Task: estimate the GGA-PBEsol result for InSeO3F (P-1, no. 2) (at the lattice parameters of ScSeO3F).
Answer: mean distance to the nearest neighbour 1.834 Å and mean distance from the In site to its 7 nearest neighbours 2.180 Å

Q: What does rVV10 give for C2H8N4O3 (P2_1/c, no. 14) (under 1.5 GPa pressure)?
A: The electron effective mass is 1.64 electron masses.